Relaxed structures from a DFT study of interstitial H in amorphous In-Sn oxide (In:Sn = 1:1)

They can include metastable forms and reference structures, such as a clean host or a free molecule. Learned potentials proposed many of the starting structures, and made any amorphous part.

A periodic cell (HIn28O98Sn28, charge +1), relaxed in r2SCAN:
155
Lattice="12.6135 0 0 0 12.6135 0 0 0 12.6135" pbc="T T T"
Sn 6.86 7.911 0.1
In 5.452 11.764 0.133
Sn 8.194 1.473 0.165
O 3.682 10.313 0.159
O 6.845 2.897 0.527
O 4.001 3.689 0.535
O 9.848 9.59 0.453
O 4.717 1.053 0.564
In 12.46 0.945 0.657
In 10.086 7.352 0.82
O 1.637 1.992 0.985
In 7.301 4.887 1.038
In 11.77 10.43 1.048
In 1.036 3.978 1.228
O 9.619 2.816 1.33
O 10.683 5.339 1.309
O 5.54 8.743 1.341
O 1.054 11.748 1.287
Sn 8.474 10.791 1.546
O 8.731 0.18 1.554
O 8.01 7.026 1.56
Sn 3.542 8.484 1.573
Sn 5.336 2.431 1.811
O 1.558 8.06 1.802
O 3.864 6.471 1.86
O 6.434 11.527 2.123
O 11.415 8.595 2.284
O 10.336 11.051 2.62
O 5.64 4.262 2.682
O 12.027 0.741 2.772
O 12.181 3.592 2.771
Sn 10.203 4.051 2.889
O 8.242 4.755 2.994
O 6.964 1.919 3.116
O 2.035 4.395 3.076
O 8.141 9.557 3.086
O 3.796 9.672 3.148
O 4.593 0.996 3.187
In 5.984 9.651 3.249
In 10.029 0.449 3.259
In 1.134 12.375 3.418
In 3.899 5.163 3.46
Sn 0.378 8.226 3.456
In 7.742 6.751 3.738
O 0.908 10.253 3.797
Sn 6.468 0.127 3.941
O 1.928 1.685 4.035
O 9.715 2.361 3.987
O 5.955 7.704 3.998
In 10.102 9.553 4.074
O 12.467 6.426 4.221
O 9.578 7.492 4.163
Sn 0.825 3.31 4.301
In 6.956 3.598 4.372
O 8.391 12.372 4.529
O 2.009 7.989 4.616
Sn 2.683 9.875 4.838
O 5.867 11.027 4.807
O 2.868 11.949 4.85
Sn 3.767 1.482 4.914
O 4.378 3.46 4.944
O 10.265 4.74 4.858
O 6.747 5.518 5.374
O 3.711 6.008 5.38
O 11.619 8.584 5.445
Sn 10.747 6.601 5.522
O 10.845 11.162 5.473
H 12.167 12.104 5.626
O 5.665 1.05 5.682
O 12.062 2.813 5.71
In 1.443 6.431 5.813
O 0.271 0.122 5.915
Sn 9.992 2.877 5.891
In 5.281 7.461 5.931
O 1.507 4.332 5.956
O 8.065 3.32 6.176
O 4.045 9.16 6.15
In 8.975 11.791 6.484
O 2.94 1.608 6.705
Sn 4.261 4.524 6.681
O 1.42 10.152 6.662
O 9.931 1.037 6.825
O 8.998 6.615 6.799
In 5.64 10.513 6.824
O 12.122 6.054 6.886
O 6.74 8.71 6.936
In 2.136 12.17 6.857
Sn 11.688 9.985 6.987
O 9.595 9.713 7.14
Sn 12.52 4.141 7.329
Sn 7.472 5.074 7.278
O 5.856 3.603 7.446
O 5.318 6.081 7.548
In 11.864 0.906 7.647
O 7.11 11.85 7.586
In 6.226 1.556 7.668
O 10.63 3.498 7.73
O 2.27 6.889 7.703
O 3.968 11.322 7.768
Sn 8.441 8.299 8.014
O 0.619 2.435 8.205
O 3.058 4.171 8.23
O 12.607 8.798 8.338
In 2.198 8.964 8.269
O 11.636 11.553 8.371
Sn 2.662 2.197 8.645
O 1.982 0.254 8.82
O 8.244 4.315 8.95
O 7.433 6.732 8.949
O 4.525 1.331 9.094
O 7.716 1.336 9.057
O 0.473 4.824 9.208
O 10.084 7.449 9.248
O 4.011 8.407 9.171
In 9.375 2.587 9.344
Sn 2.171 5.797 9.375
In 5.422 6.864 9.491
O 7.934 9.663 9.479
Sn 3.723 12.096 9.594
O 11.207 1.331 9.687
In 7.378 11.968 9.79
Sn 11.828 8.05 10.025
In 9.043 5.859 10.176
O 2.546 10.342 10.181
In 12.561 3.012 10.312
O 1.191 7.397 10.263
O 10.707 4.286 10.42
O 2.107 2.78 10.512
O 3.862 5.695 10.473
O 11.03 9.823 10.548
O 5.294 11.09 10.497
Sn 11.28 11.968 10.494
O 9.274 11.689 10.62
O 5.846 8.254 11.029
Sn 4.155 9.289 10.975
Sn 9.057 9.678 11.132
O 0.51 12.473 11.153
O 9.347 2.242 11.431
O 3.181 12.606 11.471
O 8.64 7.697 11.636
O 7.035 0.167 11.796
O 11.598 7.228 11.896
Sn 1.802 11.199 12.046
O 8.655 5.038 12.061
In 3.122 1.978 12.166
O 3.291 7.783 12.23
O 0.602 9.6 12.27
O 12.15 3.027 12.409
Sn 10.279 3.889 12.357
In 1.039 7.475 12.442
O 5.908 6.023 12.537
O 7.409 10.051 12.531
O 1.787 5.449 12.561
Sn 3.877 5.651 12.579
O 11.032 12.171 12.597

A periodic cell (HIn28O98Sn28, charge +1), relaxed in HSE06:
155
Lattice="12.6135 0 0 0 12.6135 0 0 0 12.6135" pbc="T T T"
Sn 8.185 1.471 0.149
Sn 6.859 7.916 0.102
In 5.449 11.783 0.134
O 3.697 10.32 0.153
O 4.019 3.691 0.504
O 9.849 9.598 0.47
O 4.711 1.063 0.573
O 6.855 2.89 0.551
In 12.476 0.942 0.657
In 10.083 7.357 0.809
O 1.633 2.011 0.947
In 7.31 4.886 1.012
In 11.765 10.439 1.041
In 1.032 3.979 1.218
O 9.621 2.826 1.315
O 10.662 5.339 1.29
O 1.067 11.757 1.281
O 5.547 8.732 1.354
O 8.738 0.177 1.521
O 8.016 7.031 1.549
Sn 3.558 8.464 1.582
Sn 8.471 10.795 1.557
Sn 5.338 2.429 1.818
O 1.577 8.046 1.802
O 3.868 6.457 1.866
O 6.435 11.54 2.122
O 11.431 8.617 2.302
O 10.331 11.06 2.622
O 5.617 4.237 2.701
O 12.034 0.722 2.762
O 12.188 3.613 2.764
Sn 10.209 4.057 2.869
O 8.243 4.764 2.962
O 6.955 1.921 3.126
O 2.037 4.371 3.063
O 8.146 9.579 3.092
In 10.025 0.461 3.227
O 4.598 1.014 3.204
O 3.797 9.643 3.155
In 5.986 9.664 3.251
Sn 0.405 8.232 3.44
In 1.14 12.359 3.41
In 3.884 5.146 3.469
In 7.752 6.757 3.716
O 0.922 10.241 3.803
Sn 6.464 0.141 3.948
O 1.915 1.67 4.045
O 9.738 2.369 3.964
O 6.003 7.733 4.02
In 10.12 9.548 4.061
O 12.46 6.471 4.23
O 9.568 7.502 4.177
Sn 0.828 3.303 4.288
In 6.995 3.613 4.343
O 8.39 12.405 4.514
O 2.002 7.988 4.633
O 10.271 4.749 4.83
O 5.896 11.04 4.803
O 2.852 11.935 4.844
Sn 3.756 1.484 4.921
Sn 2.69 9.863 4.853
O 4.322 3.455 4.968
O 6.762 5.512 5.356
O 3.729 6.006 5.379
Sn 10.739 6.605 5.521
O 11.572 8.579 5.503
O 10.816 11.132 5.499
O 5.65 1.048 5.692
O 12.065 2.819 5.684
H 12.183 12.075 5.663
In 1.424 6.437 5.821
Sn 10.009 2.874 5.867
O 1.479 4.346 5.933
In 5.295 7.466 5.925
O 0.267 0.092 5.968
O 8.096 3.346 6.136
O 4.098 9.174 6.104
In 8.961 11.811 6.458
O 2.934 1.577 6.705
Sn 4.282 4.533 6.68
O 1.479 10.125 6.685
O 9.944 1.037 6.792
O 8.986 6.617 6.816
In 5.651 10.52 6.815
O 12.104 6.025 6.87
In 2.151 12.143 6.863
O 6.722 8.709 6.98
Sn 11.605 9.967 7.03
Sn 7.493 5.073 7.246
O 9.555 9.723 7.194
Sn 12.52 4.122 7.311
O 5.883 3.611 7.416
O 5.334 6.086 7.539
O 7.131 11.835 7.583
In 11.846 0.89 7.66
In 6.199 1.564 7.674
O 10.641 3.469 7.712
O 2.245 6.892 7.71
O 4.006 11.343 7.776
Sn 8.415 8.299 8.042
O 0.609 2.418 8.191
O 3.067 4.161 8.208
In 2.155 8.952 8.317
O 12.578 8.824 8.37
O 11.603 11.546 8.39
Sn 2.65 2.188 8.628
O 2 0.245 8.814
O 8.266 4.325 8.912
O 7.717 1.333 9.025
O 7.423 6.737 8.974
O 4.513 1.339 9.086
O 0.494 4.794 9.185
O 3.979 8.401 9.197
In 9.37 2.591 9.335
O 10.079 7.442 9.27
Sn 2.167 5.79 9.364
In 5.408 6.883 9.476
O 7.937 9.663 9.514
Sn 3.728 12.1 9.596
O 11.202 1.326 9.694
In 7.4 11.97 9.778
Sn 11.808 8.053 10.048
In 9.033 5.85 10.161
O 2.554 10.344 10.195
In 12.557 3.005 10.302
O 1.161 7.376 10.257
O 10.707 4.277 10.415
O 2.1 2.758 10.493
O 3.844 5.71 10.47
O 5.286 11.097 10.504
Sn 11.278 11.962 10.502
O 11.02 9.82 10.579
O 9.277 11.686 10.636
O 5.828 8.243 11.043
Sn 4.161 9.301 10.985
O 0.509 12.436 11.14
Sn 9.052 9.685 11.158
O 9.318 2.257 11.419
O 3.178 -0.001 11.467
O 8.64 7.712 11.656
O 7.027 0.173 11.783
O 11.613 7.253 11.917
O 8.657 5.034 12.039
Sn 1.81 11.2 12.047
In 3.129 1.986 12.151
O 3.298 7.789 12.244
Sn 10.274 3.883 12.343
O 0.619 9.608 12.297
O 12.141 3.026 12.394
In 1.056 7.485 12.437
O 1.794 5.46 12.584
Sn 3.878 5.651 12.583
O 5.905 6.029 12.558
O 7.419 10.049 12.55
O 11.056 12.179 12.596

A periodic cell (HIn28O98Sn28, charge -1), relaxed in r2SCAN:
155
Lattice="12.6135 0 0 0 12.6135 0 0 0 12.6135" pbc="T T T"
O 1.733 5.424 0.029
Sn 3.82 5.636 0.033
O 5.857 5.973 0.006
In 5.319 11.633 0.034
Sn 6.78 7.87 0.14
O 3.497 10.2 0.228
O 6.788 2.912 0.438
O 4.833 1.027 0.477
O 3.951 3.639 0.506
O 9.777 9.572 0.461
In 12.525 0.851 0.618
In 9.981 7.332 0.779
O 1.691 1.905 0.911
In 11.691 10.443 1.015
O 8.487 0.252 1.146
In 7.281 4.864 1.111
In 1.069 3.858 1.214
O 0.905 11.627 1.159
O 10.667 5.383 1.323
O 5.481 8.748 1.354
O 9.745 2.814 1.494
Sn 8.401 10.87 1.507
O 7.949 7.025 1.618
Sn 3.473 8.545 1.618
Sn 5.262 2.469 1.759
O 1.498 8.2 1.812
O 3.793 6.511 1.918
O 6.344 11.537 2.05
O 11.405 8.708 2.381
O 10.198 11.25 2.502
O 11.917 0.822 2.696
In 9.818 0.889 2.714
O 5.633 4.288 2.653
O 12.25 3.671 2.806
O 6.908 1.984 3.004
O 2.213 4.206 3.005
Sn 10.285 4.221 2.957
O 8.253 4.782 3.035
O 8.109 9.577 3.001
O 4.504 1.07 3.151
In 5.987 9.652 3.243
O 3.833 9.754 3.176
In 3.937 5.21 3.506
Sn 0.412 8.272 3.535
Sn 6.389 0.192 3.807
In 7.718 6.727 3.83
In 10.067 9.598 3.917
O 0.994 10.417 3.876
O 9.724 2.542 4.025
In 0.607 12.479 3.955
O 0.192 6.351 4.085
O 5.952 7.74 4.07
O 8.389 12.603 4.118
O 1.808 1.664 4.289
Sn 0.907 3.463 4.331
O 9.5 7.597 4.325
In 6.959 3.562 4.371
O 2.131 8.123 4.643
O 6.017 11.081 4.759
O 4.282 3.472 4.944
O 10.305 4.979 4.905
Sn 2.765 9.996 4.881
Sn 3.741 1.457 4.959
O 3.092 12.011 5.164
O 11.883 8.55 5.304
O 6.639 5.46 5.35
O 3.695 6.06 5.41
O 10.652 10.933 5.459
O 5.735 1.119 5.586
O 12.096 2.983 5.698
In 1.429 6.535 5.796
Sn 10.569 6.864 5.849
Sn 10.028 3.119 5.891
O 1.619 4.392 6.037
In 5.231 7.495 6
In 9.082 12.189 6.007
O 0.293 12.594 6.05
O 8.065 3.373 6.176
O 4.203 9.364 6.21
O 10.024 1.245 6.719
Sn 4.117 4.505 6.685
O 1.42 10.107 6.712
In 5.959 10.541 6.763
O 3.319 1.627 6.921
O 12.125 6.116 6.869
O 8.82 6.389 6.92
Sn 11.748 9.945 6.912
O 6.783 8.593 6.978
O 10.064 8.686 7.01
In 2.08 12.148 6.983
Sn 7.325 4.977 7.308
O 7.885 11.25 7.283
O 5.731 3.56 7.434
Sn 12.546 4.2 7.35
In 11.861 0.855 7.604
O 5.287 6.029 7.574
O 2.207 6.885 7.722
In 5.88 1.524 7.758
O 10.623 3.655 7.762
Sn 8.448 8.146 8.081
H 3.428 10.958 8.084
O 0.602 2.422 8.188
O 3.023 4.194 8.324
O 11.464 11.503 8.308
O 5.549 12.03 8.257
O 12.571 8.832 8.426
In 2.092 8.943 8.389
O 7.729 1.256 8.712
Sn 2.614 2.222 8.763
O 2.062 0.252 8.89
O 8.11 4.218 9.005
O 7.38 6.667 9.086
In 9.319 2.532 9.225
O 0.434 4.818 9.235
O 3.905 8.254 9.219
In 7.488 11.855 9.329
Sn 2.136 5.809 9.415
O 10.057 7.296 9.37
O 7.951 9.59 9.434
O 4.388 1.491 9.492
In 5.375 6.781 9.547
O 11.124 1.316 9.622
Sn 3.862 12.043 9.576
Sn 11.764 8.063 10.094
In 8.988 5.73 10.221
O 2.399 10.182 10.223
In 12.468 2.996 10.313
O 1.122 7.342 10.321
O 10.65 4.212 10.488
O 3.81 5.636 10.543
O 10.858 9.812 10.508
Sn 11.169 11.94 10.454
O 1.975 2.789 10.594
O 5.086 10.796 10.636
O 9.14 11.724 10.63
Sn 3.992 9.14 11.025
O 0.436 12.385 11.004
O 5.74 8.16 11.091
Sn 8.928 9.69 11.169
O 6.667 0.077 11.289
O 9.175 2.247 11.369
O 3.148 12.464 11.477
O 8.537 7.697 11.679
O 11.525 7.185 11.934
Sn 1.67 11.09 11.963
In 3.17 1.868 12.065
O 0.415 9.491 12.148
O 8.66 5.022 12.159
Sn 7.742 1.343 12.286
O 3.203 7.69 12.295
O 12.104 2.941 12.425
Sn 10.214 3.765 12.42
In 0.952 7.428 12.513
O 7.325 10.08 12.523
O 10.975 12.2 12.53

A periodic cell (HIn28O98Sn28, charge -1), relaxed in HSE06:
155
Lattice="12.6135 0 0 0 12.6135 0 0 0 12.6135" pbc="T T T"
Sn 3.811 5.639 0.039
O 5.845 5.98 0.007
In 5.297 11.654 0.034
O 1.732 5.437 0.062
Sn 6.759 7.883 0.135
O 3.493 10.199 0.234
O 4.806 1.039 0.484
O 6.79 2.907 0.451
O 3.954 3.642 0.498
O 9.779 9.545 0.472
In 12.513 0.852 0.644
In 9.918 7.269 0.686
O 1.659 1.927 0.902
In 11.682 10.445 1.009
O 8.485 0.254 1.133
In 7.267 4.869 1.08
O 0.896 11.639 1.13
In 1.055 3.873 1.223
O 10.667 5.375 1.306
O 5.48 8.743 1.367
O 9.769 2.816 1.483
Sn 8.389 10.872 1.499
O 7.932 7.027 1.596
Sn 3.475 8.542 1.624
Sn 5.258 2.47 1.762
O 1.514 8.194 1.838
O 3.807 6.506 1.925
O 6.34 11.547 2.046
O 11.461 8.814 2.457
O 10.161 11.271 2.484
O 11.901 0.8 2.709
In 9.802 0.89 2.708
O 5.626 4.273 2.658
O 12.258 3.685 2.816
Sn 10.299 4.227 2.94
O 6.896 1.978 3.005
O 2.206 4.207 3.005
O 8.268 4.802 2.984
O 8.103 9.59 2.991
O 4.511 1.085 3.163
O 3.841 9.724 3.197
In 5.988 9.66 3.244
In 3.929 5.195 3.509
Sn 0.438 8.313 3.572
Sn 6.381 0.198 3.817
In 7.739 6.737 3.811
In 10.056 9.607 3.89
O 1.033 10.446 3.909
O 9.711 2.562 3.999
In 0.593 12.486 3.981
O 8.379 0.016 4.124
O 0.214 6.393 4.08
O 6.008 7.769 4.105
O 1.806 1.656 4.279
Sn 0.923 3.456 4.332
In 7.043 3.575 4.315
O 9.501 7.615 4.347
O 2.131 8.149 4.699
O 6.038 11.085 4.756
O 10.294 4.985 4.886
Sn 2.79 10.009 4.906
Sn 3.735 1.455 4.966
O 4.212 3.47 4.956
O 3.113 12.011 5.197
O 6.676 5.436 5.31
O 3.724 6.06 5.412
O 11.919 8.523 5.377
O 10.64 10.883 5.462
O 5.71 1.101 5.597
O 12.098 2.994 5.675
In 1.4 6.546 5.806
Sn 10.044 3.11 5.867
Sn 10.557 6.868 5.864
O 1.588 4.411 6.027
In 5.242 7.511 6.003
In 9.1 12.173 5.982
O 8.086 3.364 6.144
O 0.291 12.608 6.06
O 4.239 9.38 6.205
O 10.052 1.227 6.656
Sn 4.136 4.509 6.678
O 1.445 10.122 6.754
In 5.984 10.55 6.761
O 3.263 1.625 6.903
O 12.096 6.083 6.863
O 8.805 6.382 6.935
Sn 11.728 9.914 6.933
O 6.777 8.599 7.016
O 10.055 8.657 7.044
In 2.07 12.161 6.988
Sn 12.544 4.182 7.339
Sn 7.331 4.955 7.26
O 7.903 11.267 7.269
O 5.745 3.55 7.399
In 11.844 0.841 7.609
O 5.33 6.023 7.557
O 10.629 3.615 7.741
O 2.18 6.893 7.73
In 5.905 1.519 7.751
Sn 8.434 8.133 8.104
H 3.466 10.954 8.139
O 0.593 2.407 8.182
O 3.034 4.196 8.304
O 11.442 11.488 8.295
O 5.592 12.026 8.269
In 2.074 8.946 8.413
O 12.561 8.833 8.453
O 7.752 1.263 8.703
Sn 2.617 2.221 8.745
O 2.088 0.254 8.885
O 8.113 4.221 8.962
O 7.376 6.685 9.128
In 9.324 2.542 9.229
O 0.455 4.786 9.218
O 3.886 8.245 9.232
In 7.526 11.863 9.311
O 4.402 1.49 9.438
Sn 2.128 5.811 9.405
O 10.058 7.279 9.397
O 7.982 9.6 9.438
In 5.367 6.793 9.535
O 11.114 1.302 9.619
Sn 3.887 12.061 9.571
Sn 11.756 8.054 10.109
In 8.978 5.704 10.188
In 12.472 2.978 10.3
O 1.09 7.304 10.336
O 2.375 10.138 10.252
Sn 11.169 11.923 10.448
O 10.639 4.186 10.473
O 3.79 5.65 10.54
O 10.857 9.802 10.526
O 1.978 2.761 10.576
O 9.149 11.715 10.629
O 5.058 10.803 10.662
Sn 3.977 9.142 11.032
O 0.429 12.33 10.958
O 5.713 8.159 11.098
Sn 8.931 9.694 11.181
O 6.671 0.079 11.3
O 9.138 2.269 11.366
O 3.136 12.47 11.463
O 8.503 7.715 11.671
O 11.529 7.196 11.947
Sn 1.662 11.084 11.953
In 3.141 1.867 12.081
O 8.685 5.05 12.153
O 0.418 9.486 12.181
Sn 7.734 1.343 12.29
O 3.202 7.691 12.309
O 12.096 2.939 12.403
Sn 10.214 3.754 12.406
In 0.955 7.44 12.532
O 7.337 10.079 12.526
O 10.994 12.205 12.517

A periodic cell (In28O98Sn28), relaxed in r2SCAN:
154
Lattice="12.6135 0 0 0 12.6135 0 0 0 12.6135" pbc="T T T"
O 1.762 5.421 0.037
O 5.888 5.973 0.021
Sn 3.854 5.64 0.052
In 5.366 11.627 0.124
Sn 6.813 7.866 0.156
O 3.508 10.196 0.217
O 6.835 2.927 0.446
O 4.883 1.042 0.494
O 9.828 9.538 0.457
O 3.981 3.655 0.565
In 12.551 0.865 0.67
In 9.983 7.255 0.714
O 1.712 1.929 1.003
In 11.718 10.434 0.996
O 8.498 0.244 1.144
In 7.321 4.873 1.123
O 0.923 11.621 1.144
In 1.076 3.89 1.258
O 10.733 5.352 1.336
O 5.493 8.766 1.336
O 9.777 2.784 1.504
Sn 8.447 10.853 1.49
O 7.986 7.01 1.625
Sn 3.486 8.54 1.637
Sn 5.328 2.475 1.778
O 1.51 8.182 1.849
O 3.814 6.508 1.934
O 6.375 11.516 2.062
O 11.469 8.827 2.445
O 10.212 11.28 2.493
O 11.946 0.824 2.733
In 9.829 0.868 2.733
O 5.678 4.293 2.677
O 12.275 3.665 2.853
O 6.949 1.978 3.022
Sn 10.309 4.185 2.967
O 8.145 9.565 2.987
O 4.548 1.063 3.146
O 2.176 4.273 3.082
O 8.298 4.773 3.055
O 3.878 9.725 3.205
In 6.03 9.617 3.251
In 3.967 5.197 3.517
Sn 0.442 8.399 3.6
Sn 6.416 0.171 3.802
In 7.807 6.722 3.853
In 10.068 9.651 3.946
O 1.123 10.435 3.921
In 0.64 12.447 3.941
O 6.013 7.689 4.033
O 9.768 2.509 4.053
O 8.4 12.604 4.14
O 1.85 1.606 4.337
O 12.56 6.539 4.281
O 9.582 7.613 4.325
Sn 0.921 3.375 4.369
In 6.988 3.559 4.388
O 2.154 8.1 4.668
O 6.081 11.055 4.761
O 4.321 3.454 4.947
O 10.375 4.934 4.91
Sn 3.811 1.442 4.959
Sn 2.877 9.966 4.957
O 3.219 12.014 5.171
O 6.68 5.462 5.381
O 3.726 6.024 5.433
O 11.941 8.753 5.374
O 10.504 10.988 5.527
O 5.786 1.1 5.595
O 12.128 2.87 5.756
In 1.465 6.517 5.821
Sn 10.744 6.839 5.753
Sn 10.061 3.121 5.915
O 1.597 4.38 6.033
In 5.343 7.402 5.98
In 8.969 12.262 6.074
O 0.261 12.476 6.056
O 8.099 3.359 6.177
O 4.339 9.264 6.185
Sn 4.18 4.473 6.708
O 9.956 1.277 6.842
O 1.831 10.163 6.811
In 5.99 10.453 6.753
O 3.359 1.65 6.929
O 8.919 6.33 6.907
In 2.119 12.238 6.908
O 12.179 6.109 6.953
O 6.876 8.527 6.957
O 10.078 8.656 7.021
Sn 11.594 9.999 6.974
Sn 7.393 4.955 7.329
O 5.785 3.518 7.438
Sn 12.588 4.17 7.385
O 7.774 11.318 7.361
In 11.857 0.863 7.575
O 5.323 5.993 7.603
O 2.257 6.846 7.743
In 5.843 1.462 7.753
O 10.678 3.636 7.791
Sn 8.505 8.056 8.08
O 0.666 2.348 8.206
O 5.266 11.901 8.196
O 3.052 4.161 8.329
O 11.394 11.541 8.323
In 2.116 8.877 8.434
O 12.605 8.919 8.411
O 7.643 1.167 8.76
Sn 2.665 2.194 8.795
O 2.251 0.133 8.851
O 8.175 4.138 9.006
O 7.433 6.578 9.084
In 9.304 2.411 9.174
O 3.958 8.245 9.245
O 0.496 4.76 9.268
Sn 2.18 5.776 9.431
O 10.103 7.275 9.396
O 7.991 9.54 9.424
In 7.424 11.777 9.42
O 4.453 1.518 9.547
O 11.138 1.308 9.625
In 5.423 6.754 9.563
Sn 3.95 12.105 9.755
Sn 11.811 8.071 10.077
O 2.58 10.3 10.127
In 9.074 5.649 10.2
In 12.488 2.955 10.336
O 1.172 7.364 10.286
O 10.732 4.225 10.536
O 10.894 9.809 10.503
Sn 11.174 11.941 10.464
O 1.997 2.713 10.621
O 3.846 5.613 10.563
O 5.19 10.807 10.709
O 9.145 11.697 10.654
O 0.47 12.346 10.926
Sn 4.064 9.139 11.042
O 5.796 8.146 11.089
Sn 8.969 9.651 11.162
O 6.67 0.083 11.32
O 9.195 2.251 11.346
O 3.157 12.503 11.575
O 8.557 7.677 11.675
O 11.58 7.197 11.929
Sn 1.695 11.099 11.941
O 0.489 9.483 12.094
In 3.184 1.906 12.16
O 8.728 5.044 12.184
Sn 7.773 1.35 12.287
O 3.232 7.691 12.3
Sn 10.252 3.741 12.432
O 12.142 2.908 12.454
In 0.991 7.428 12.522
O 7.37 10.061 12.526
O 11.025 12.212 12.529

A periodic cell (HIn28O98Sn28, charge +1), relaxed in r2SCAN:
155
Lattice="12.6135 0 0 0 12.6135 0 0 0 12.6135" pbc="T T T"
Sn 6.832 7.89 0.098
In 5.351 11.686 0.113
O 3.592 10.226 0.166
O 6.881 2.895 0.492
O 9.821 9.551 0.45
O 4.808 1.049 0.566
O 4.006 3.666 0.589
In 12.532 0.868 0.784
In 10.055 7.314 0.769
In 7.343 4.883 1.036
In 11.728 10.426 0.988
O 1.701 1.957 1.186
In 1.046 3.971 1.249
O 0.929 11.618 1.172
O 8.538 0.181 1.273
O 10.771 5.357 1.313
O 5.514 8.729 1.331
O 9.778 2.783 1.439
O 8.01 7.033 1.549
Sn 8.427 10.777 1.529
Sn 3.507 8.485 1.571
Sn 5.388 2.442 1.822
O 1.519 8.089 1.796
O 3.851 6.464 1.873
O 6.392 11.492 2.098
O 11.412 8.681 2.339
O 10.225 11.171 2.553
O 5.729 4.258 2.698
O 11.85 0.791 2.838
O 12.234 3.612 2.818
In 9.751 0.747 2.891
Sn 10.274 4.128 2.915
H 1.997 1.658 2.984
O 8.311 4.8 2.97
O 7.011 1.896 3.087
O 2.097 4.391 3.08
O 8.12 9.515 3.056
O 3.795 9.688 3.137
O 4.597 1.035 3.184
In 5.966 9.619 3.243
In 3.977 5.154 3.47
Sn 0.383 8.257 3.489
In 7.766 6.771 3.749
O 0.892 10.289 3.843
Sn 6.452 0.114 3.913
O 1.887 1.685 3.975
O 9.618 2.479 4.019
O 5.951 7.674 4
In 10.082 9.558 3.985
O 12.516 6.43 4.232
O 9.615 7.493 4.159
In 12.597 12.125 4.223
Sn 0.865 3.433 4.353
In 7.137 3.574 4.352
O 8.405 12.432 4.398
O 2.038 8.058 4.616
Sn 2.713 9.975 4.824
O 5.957 11 4.794
O 4.311 3.428 4.927
O 10.325 4.774 4.889
Sn 3.798 1.399 4.956
O 3.127 11.974 5.063
O 10.931 11.139 5.305
O 6.816 5.489 5.352
O 3.738 6.006 5.383
O 11.663 8.589 5.457
Sn 10.787 6.637 5.555
O 5.724 1.057 5.665
O 12.125 2.835 5.72
In 1.485 6.485 5.816
Sn 10.051 2.898 5.908
In 5.276 7.47 5.941
O 1.57 4.371 6.008
O 0.437 0.132 6.114
O 4.065 9.183 6.131
O 8.121 3.329 6.234
In 9.02 11.833 6.335
O 3.008 1.693 6.738
Sn 4.255 4.481 6.664
O 1.448 10.169 6.66
O 10.002 1.032 6.752
O 9.042 6.649 6.796
In 5.65 10.521 6.798
O 12.17 6.055 6.9
O 6.761 8.717 6.923
O 9.614 9.775 7.031
Sn 11.747 10.049 6.955
In 2.243 12.181 6.953
Sn 7.48 5.09 7.286
O 5.874 3.597 7.436
Sn 12.579 4.153 7.384
O 5.357 6.055 7.528
O 7.155 11.873 7.493
In 11.91 0.886 7.656
In 6.274 1.567 7.66
O 10.682 3.511 7.742
O 2.282 6.902 7.702
O 4.037 11.279 7.865
Sn 8.488 8.331 7.969
O 0.667 2.437 8.257
O 3.102 4.185 8.27
In 2.208 8.98 8.261
O 0.006 8.862 8.359
O 11.54 11.557 8.364
Sn 2.728 2.212 8.702
O 2.072 0.279 8.896
O 7.471 6.761 8.926
O 7.797 1.338 9.023
O 8.28 4.353 8.97
O 4.593 1.313 9.125
O 3.979 8.319 9.181
In 9.427 2.63 9.33
O 0.525 4.813 9.257
O 10.11 7.508 9.256
Sn 2.205 5.829 9.387
O 7.963 9.711 9.43
In 5.454 6.833 9.478
In 7.431 11.913 9.637
O 11.202 1.344 9.679
Sn 3.776 12.086 9.671
Sn 11.855 8.148 10.064
In 9.101 5.891 10.189
O 2.523 10.307 10.16
In 0 2.978 10.346
O 1.192 7.39 10.271
O 10.755 4.235 10.469
O 3.89 5.669 10.493
O 10.952 9.881 10.54
O 5.23 10.946 10.547
Sn 11.226 12.01 10.514
O 2.157 2.737 10.592
O 9.202 11.747 10.732
O 5.825 8.209 11.028
Sn 4.101 9.212 10.973
Sn 9.011 9.686 11.139
O 0.496 12.426 11.053
O 9.325 2.256 11.428
O 6.761 0.141 11.508
O 8.6 7.697 11.607
O 3.183 12.539 11.562
O 11.563 7.2 11.869
Sn 1.712 11.118 11.983
O 8.753 5.058 12.105
O 0.505 9.491 12.12
O 3.272 7.717 12.242
In 3.127 1.916 12.259
Sn 7.958 1.368 12.429
Sn 10.321 3.818 12.409
In 1.013 7.418 12.447
O 12.22 2.955 12.451
O 7.377 10.046 12.513
O 1.788 5.413 12.574
Sn 3.885 5.629 12.596
O 5.919 5.987 12.556
O 11.026 12.238 12.599
